{"formula": "pristine monoclinic HfO2(001)", "case": "surface O atom (bonded to 2 Hf; level with the adsorbate-free surface's top heavy atom) beside reacted Cl2 (split into Cl (on Hf) and Cl (on O)), 0.95 nm⁻² coverage", "xc": "r2SCAN+rVV10", "remark": "the surface is metastable, as it has a lower form; other products may be lower", "shortest bond length O-Hf [Å]": 1.96, "longest bond length O-Hf [Å]": 1.97}
{"formula": "SrTiO3 glass", "case": "reaction Sr-O + NH3 → Sr-NH2 + H-O of one molecule with one Sr-O bond, at one 2.5 Å bond picked as typical, with the attacked Sr bonded to 8 O, and the leaving O to 1 Ti and 4 Sr at angles of 87°, 95°, 104° and 105° to the bond", "xc": "r2SCAN+rVV10", "remark": "this method missed its lab check on reaction energies; a learned potential made the glass; other bonds change too; the search is unsure in glasses with a metal; the attacked bond doesn't fully break", "free energy of reaction (each gas at 1 bar, 25 °C) [eV]": 1.57, "free energy of reaction (each gas at 1 bar, 400 °C) [eV]": 2.20, "free energy of reaction (each gas at 1 bar, 900 °C) [eV]": 2.99}
{"formula": "ordered Hf0.5Zr0.5O2", "sg": "Pc", "case": "substitutional zinc on the hafnium site, polar orthorhombic phase, Hf and Zr in alternate (001) planes, charge -1, spin 1/2, about C1 symmetry, nucleus: Hf with 7 O at 2.03 to 2.27 Å, 4.69 Å from the atom with the most spin", "xc": "DD-PBE0 on HSE06 geometries", "remark": "this charge is never the stable one", "net spin on the atom (in its Voronoi cell) [electrons]": 0.001}
{"formula": "gaseous SbMe2(SMe)", "case": "name: (methanethiolato)dimethylantimony", "xc": "binary-encounter-Bethe (BEB) theory on Hartree-Fock orbitals with an ωB97M-V threshold", "remark": "this method missed its lab check", "peak total electron-impact ionization cross section [Å²]": 17.4}